Calculated properties

Crystal & Symmetry & Case & Functional & Remark & Result \\
\hline
the reaction HI* → H* + I* on Ru(0001) precovered with 3.1 Me-amd per nm² & - & 1.59 nm² cell, Me-amd: N,N'-dimethylacetamidinate & harmonic transition-state theory on RPBE//rev-vdW-DF2 & the saddle is mainly another motion than the bond's breaking; the reactant is unbound in this method, so this means little & log10 of the forward rate constant in s⁻¹ (200 °C) -1.5; log10 of the forward rate constant in s⁻¹ (300 °C) 0.9; log10 of the forward rate constant in s⁻¹ (400 °C) 2.5 \\
interstitial H near the interface of SiO2 on Si(001) under 1.5% biaxial compression & - & 1.4 Å into the amorphous SiO2 from interface 1, bonded to 1 Si at charge +1, bonded to 1 O at charge -1 & TASK & one site in one model; one charge is only metastable; its rebonding leaves an atom further out short of a bond; the H stays a proton, with its electrons on the stack's own atoms; the same calculation in HSE06 missed its lab check & transition level above valence band of Si (+1/0) 1.35 eV; transition level above valence band of Si (+1/-1) 1.08 eV; transition level above valence band of Si (0/-1) 0.81 eV \\
GaAs (111)A (clean, 2x2 reconstruction) & - & neutral Cd atom on Ga's site, in-plane supercell area 1.66 nm² & HSE06-D3(BJ)//r²SCAN+rVV10 & r2SCAN+rVV10 missed its lab check; its electronic state is in doubt & segregation energy from the fifth atomic layer to the top atomic layer (negative if favourable) -0.62 eV; segregation energy from the fifth atomic layer to the third atomic layer (negative if favourable) -0.28 eV \\
reconstructed clean C54-TiSi₂(001) after adsorption of 15.3 O per nm² & - & 1.57 nm² slab cell & r²SCAN+rVV10 & a rebuilt layer, which a real surface needn't reach; from a provisional projection & mean ICOHP of the intact back bonds to Ti before the modification (surface Si bonded to 4 O of the added atoms) -1.97 eV; mean ICOHP of the intact back bonds to Ti after the modification (surface Si bonded to 4 O of the added atoms) -0.31 eV \\
cubic Rh & Fm3̄m & random substitution of rhodium by tin, concentration of 12.0 per 100 host sites & LDA on PBEsol geometries & - & density of states at the Fermi level 1.2 states/(eV atom) \\
monoclinic ZrO₂ & P2₁/c & Ga-Ta pair (Ga(Zr)–Ta(Zr)), charge +1, spin 1/2, about C1 symmetry, nucleus: O with 3 Zr at 2.04 to 2.19 Å, 2.74 Å from the atom with the most spin & r²SCAN on HSE06 geometries & a lower, rearranged state exists & net spin on the atom (in its Voronoi cell) 0.065 electrons \\
amorphous Ga₂O₃ (a-Ga₂O₃) & - & O atom (neighbours Ga at 1.85 Å (which has 5 O), Ga at 1.92 Å (4 O), Ga at 1.96 Å (4 O); 2.35 Å from the defect) at an O vacancy holding one H (charge -1; as H on metal; the missing O was bonded to 3 Ga; nearest metals Ga at 1.5 Å, Ga at 1.7 Å, Ga at 2.0 Å, Ga at 3.1 Å and Ga at 3.3 Å) & r2SCAN meta-GGA & such values missed their lab check; a learned potential made the glass; metals trap two of the electrons & quadrupole coupling C_Q of ¹⁷O 5.65 MHz; field-gradient asymmetry η 0.42 \\
cation-codoped polar orthorhombic ZrO₂ containing Mg (6.25% of cation sites) and Ta (12.5% of cation sites) & - & no applied stress, one SQS realization with cell contents Zr₂₆Ta₄Mg₂O₆₄ & r²SCAN+rVV10 & - & mean static permittivity (at fixed strain) 25.8; static permittivity along the long axis a (at fixed strain) 21.8; static permittivity along b (at fixed strain) 27.8; static permittivity along the polar axis c (at fixed strain) 27.7 \\
amorphous ZnSnO3 & - & reaction Sn-O + HF → Sn-F + H-O of one molecule with one Sn-O bond, at one 2.05 Å bond picked for a low transition state, with the attacked Sn bonded to 6 O, and the leaving O to 3 Sn at angles of 109° and 144° to the bond & transition-state theory on r²SCAN+rVV10 & not checked against measurements; a learned potential made the glass; rough, as the saddle's unstable mode wasn't resolved; the attacked bond doesn't fully break; no tunnelling or back reaction & log10 of the prefactor in s⁻¹ (including the zero-point term, 25 °C) 13.4; log10 of the prefactor in s⁻¹ (including the zero-point term, 400 °C) 13.0; log10 of the prefactor in s⁻¹ (including the zero-point term, 900 °C) 12.9 \\
gaseous FeCl(CO)4 & - & name: tetracarbonylchloroiron & G0W0@ωB97X-D3(BJ)//ωB97X-D3(BJ) & not checked against measurements & binding energy of occupied level 13 (counted from the highest, with levels of like energy grouped) 11.4 eV; binding energy of occupied level 14 (counted from the highest, with levels of like energy grouped) 15.4 eV; binding energy of occupied level 15 (counted from the highest, with levels of like energy grouped) 15.5 eV; binding energy of occupied level 16 (counted from the highest, with levels of like energy grouped) 15.5 eV; binding energy of occupied level 17 (counted from the highest, with levels of like energy grouped) 16.7 eV; binding energy of occupied level 18 (counted from the highest, with levels of like energy grouped) 17.0 eV \\
θ-Al₂O₃ & C2/m & vacant O site, O site surrounded by 3 Al atoms averaging 1.83 Å away, m_tot(q = +1) = 1 μB, m_tot(q = 0) = 0 μB, q = 0 not in its ground-state configuration & DD-r²SCAN & one charge is never the lowest (negative U); such values missed their lab check & emission width at 0 K (electron capture at charge +1) 0.71 eV; emission width at 0 K (hole capture at charge 0) 0.76 eV \\
perovskite BaTiO3 with 6 Nd for Ba and 6 Al for Ti in 8 formula units & - & one quasi-random cell, stress-free, space group Ama2 & r²SCAN+rVV10 & not checked against measurements & mean bond length of Ti 1.939 Å; shortest bond of Ti 1.925 Å; effective coordination number of Ti 6; largest displacement of Ti from its ideal site 0.03 Å; largest displacement of O from its ideal site 0.41 Å \\
Sn(NMe2)4 adsorbed on Si(111), with one Cl on each top Si atom & - & molecular adsorption, coverage 0.87 nm⁻² & r²SCAN+rVV10 & - & deformation energy of the surface 0.01 eV; deformation energy of the adsorbate 0.12 eV; interaction energy of the deformed adsorbate and surface -0.70 eV; nonlocal dispersion term of the adsorption energy -0.52 eV \\
adsorbate-free Ti (0001) facet & - & N atom (in C5H14NSi; bonded to 2 C and Si, and to Ti of the surface) of reacted SiMe3(NMe2) (split into C5H14NSi (on Ti) and H (on Ti)), areal coverage of 0.84 per square nanometer & PBEsol ΔSCF on r²SCAN+rVV10 geometries & not checked against measurements; other products may be lower & core-level N 1s binding-energy shift (relative to N bonded to 2 C and Si in gaseous SiMe3(NMe2), after adding the adsorbate-free surface's work function) 0.16 eV \\
Ge dangling bond (O_3≡Ge•) near the nitrided GeO₂/Ge(001) interface & - & 5.1 Å into the amorphous GeO2 from interface 1, total charge 0, reaction: Ge• + H2O → Ge-OH + H & RPBE + transition-state theory with a kT/h prefactor & one path at one site in one model; the released atom ends up bonded, not free; not checked against measurements & log10 of the zero-point-corrected forward rate per second (at 125 °C) -6.5; log10 of the zero-point-corrected forward rate per second (at 400 °C) 1.6; log10 of the zero-point-corrected reverse rate per second (at 125 °C) -3.9; log10 of the zero-point-corrected reverse rate per second (at 400 °C) 3.2 \\
orthorhombic NiSi & Pnma & As–N complex, with As substituting for Si and N sitting off-center in the Ni vacancy,, MnP prototype, 96 sites in the supercell, d = 3.21 Å, site distance 3.93 Å, common host neighbours: 1, 3 Si + 1 Ni around N & r2SCAN meta-GGA & - & shortest N-Si distance 1.80 Å; displacement of N off the lattice site 1.04 Å \\
α-quartz SiO₂ & P3₂21 & F-S pair (F(O)–S(O)), M_tot = 1 μ_B at q = 0, M_tot = 0 μ_B at q = -1, metastable state at q = 0 & r2SCAN meta-GGA & it has rearranged away from the named sites; one charge is never the lowest (negative U); one vibration describes it poorly; such barriers missed their lab check, and real ones can be far lower & classical capture barrier from the configuration-coordinate curves (electron capture at charge 0) 0.01 eV; Marcus capture barrier (electron capture at charge 0) 0.03 eV \\
the aqueous cleavage of the Si-Cl bond of Si(OH)3-Cl by water (helped by HF) & - & 3 further explicit waters, etchant at 1 mol/L, direct path with no adduct & LC-ωPBE-D3(BJ)/SMD//B3LYP-D4 & this method missed its lab check & Gibbs energy of the reactant complex relative to the separated reactants (25 °C) 23.0 kJ/mol \\
wurtzite AlN & - & Mg-Y pair (Mg(Al)–Y(Al)), global-minimum configuration found for each charge state & HSE06 hybrid DFT & not checked against measurements & transition level above the valence band top at a hydrostatic volume change of -1.5% (+1/0) 0.086 eV; transition level above the valence band top at a hydrostatic volume change of +1.5% (+1/0) 0.101 eV; transition level above the valence band top at -2% biaxial strain in the (001) plane (+1/0) 0.298 eV; transition level above the valence band top at -1% strain under uniaxial stress along [100] in the most favourable orientation (+1/0) 0.151 eV; transition level above the valence band top at +1% strain under uniaxial stress along [100] in the most favourable orientation (+1/0) 0.071 eV \\
reaction AlI3* → AlI2* + I* on Al-terminated γ-TiAl(110) precovered with 3.7 CH3CH(CH3)O per nm² & - & slab cell with a surface area of 1.37 nm² & optB88-vdW//rev-vdW-DF2 & the same calculation in rev-vdW-DF2 missed its lab check on clean surfaces' barriers; the surface itself rearranges; the layer rearranges into a higher form than its reference, and a lower one may exist; it may split as it lands; the saddle has no imaginary mode on a rigid slab; the search may have missed a lower arrangement of the layer; the barrier may be too low, as DFT didn't follow the whole path; an earlier saddle may be higher & activation barrier from the adsorbed reactant 0.27 eV \\
cubic AlNi & Pm3̄m & constant hydrostatic P = −2 GPa, tension ∥ [100], other σij relaxed, σ and ε referenced to the state under P alone & DFT (PBEsol) & - & true tensile stress (at 1% tensile strain) 1.00 GPa; true tensile stress (at 2.5% tensile strain) 2.26 GPa; true tensile stress (at 5% tensile strain) 3.93 GPa; true tensile stress (at 7.5% tensile strain) 5.33 GPa; true tensile stress (at 10% tensile strain) 6.58 GPa; true tensile stress (at 12.5% tensile strain) 7.70 GPa \\
amorphous In-Ga-Zn oxide (In:Ga:Zn = 2:1:3) & - & Ga atom (bonded to 4 O; 3.76 Å from the defect) at an O vacancy holding one H (charge -1; as H on metal; the missing O was bonded to 2 In and 1 Ga; nearest metals In at 1.9 Å, Ga at 1.9 Å, In at 2.4 Å, Zn at 2.6 Å and Zn at 3.3 Å) & r2SCAN meta-GGA & such values missed their lab check; a learned potential made the glass; it may ionize in a larger cell; metals trap two of the electrons, and in HSE06 such forms are almost never as stable as charge +1 & quadrupole coupling C_Q of ⁷¹Ga 18.1 MHz; field-gradient asymmetry η 0.36 \\
hydroxylated monoclinic HfO₂(001) surface (7.6 bridging OH/nm²) & - & O atom (in C5HF6O2; bonded to C; accepting 2 H bonds from O) of reacted hexafluoroacetylacetone (enol) (split into C5HF6O2 (on Hf) and H (on O)), areal coverage of 0.95 per square nanometer & r²SCAN ΔSCF on r²SCAN+rVV10 geometries & its lab check passed, but had no case like this; other products may be lower & core-level O 1s binding energy (from the vacuum level of the adsorbate-free surface, calibrated to one measured line) 536.91 eV; core-level O 1s binding-energy shift (relative to the substrate's own line) 1.61 eV; initial-state part of the O 1s shift (relative to the substrate's own line) 0.82 eV; final-state (screening) part of the O 1s shift (relative to the substrate's own line) 0.79 eV \\
In-Ga-Zn oxide (amorphous, 2:3:1 metal atomic ratio) & - & O atom (bonded to 2 In and 1 Ga at 1.86 to 2.18 Å), no defects, quench #7 & HSE06 on r²SCAN geometries & such values missed their lab check; a learned potential made the glass & quadrupole coupling C_Q of ¹⁷O 5.29 MHz \\